DFT results

We ran HSE06 on cubic Hf3N4 ((110) plane strained biaxially by +3%, remaining dimensions unchanged) and found that its mean distance to the closest neighbouring atom is 2.173 Å, its minimum first-shell coordination distance d_min of Hf is 2.170 Å and its longest center-to-vertex distance in the Hf coordination polyhedron is 2.623 Å.
When FeCu2 (#11) ([100]–[010] shear strain: +1.5%) is calculated with GGA-PBEsol (remark: not the ground state), the mean distance to the closest neighbouring atom is 2.487 Å, the minimum first-shell coordination distance d_min of Cu is 2.495 Å and the longest center-to-vertex distance in the Cu coordination polyhedron is 2.576 Å.
When FeIr2 (P-3m1) (spins up-up-down) is calculated with GGA-PBEsol, the mean distance to the closest neighbouring atom is 2.570 Å.
We ran r2SCAN+rVV10 on Zr2Pt2Te3Se5 (#6) (+1.6% [010] uniaxial strain, lateral dimensions fixed) and found that its mean distance to the closest neighbouring atom is 2.661 Å, its minimum first-shell coordination distance d_min of Pt is 2.573 Å and its longest center-to-vertex distance in the Pt coordination polyhedron is 2.644 Å.
We ran r²SCAN on Ta5Bi (#65) (in the Zr5Bi lattice) and found that its mean distance to the closest neighbouring atom is 3.094 Å and its avg. NN distance at the Ta site (12 neighbors) is 3.205 Å.
When InGa6N7 (#160) (-1.5% [1-100] uniaxial strain, lateral dimensions fixed) is calculated with r²SCAN, the mean distance to the closest neighbouring atom is 1.948 Å, the minimum first-shell coordination distance d_min of Ga is 1.916 Å and the longest center-to-vertex distance in the Ga coordination polyhedron is 1.964 Å.
We ran r²SCAN on O3-NaScO2 ([0001]–[1-100] shear strain: +4.5%) and found that its mean distance to the closest neighbouring atom is 2.178 Å, its minimum first-shell coordination distance d_min of Sc is 2.124 Å and its longest center-to-vertex distance in the Sc coordination polyhedron is 2.142 Å.
When Nb2CrB6 (#191) (in the V2CrB6 lattice) is calculated with GGA-PBEsol, the mean distance to the closest neighbouring atom is 1.875 Å and the avg. NN distance at the Nb site (12 neighbors) is 2.288 Å.
We ran r²SCAN on SrAuIn (#62) ((001) plane strained biaxially by +2.25%, remaining dimensions unchanged) and found that its mean distance to the closest neighbouring atom is 3.031 Å, its minimum first-shell coordination distance d_min of Sr is 3.278 Å and its longest center-to-vertex distance in the Sr coordination polyhedron is 4.090 Å.
When RbIrSbO6 (P312) (+5.4% shear strain between [11-20] and [0001]) is calculated with r²SCAN, the mean distance to the closest neighbouring atom is 2.051 Å, the minimum first-shell coordination distance d_min of Sb is 2.004 Å and the longest center-to-vertex distance in the Sb coordination polyhedron is 2.007 Å.
When Ga2SeTe2 (R3m) (on the lattice of Sb2SeTe2) is calculated with r2SCAN+rVV10, the mean distance to the closest neighbouring atom is 2.781 Å and the avg. NN distance at the Ga site (6 neighbors) is 2.871 Å.
When Hf2Ta3Bi4 (#8) (in the Hf2Ta3Sb4 lattice) is calculated with r²SCAN, the mean distance to the closest neighbouring atom is 2.879 Å and the first-shell ⟨d⟩ at the Bi site is 3.065 Å.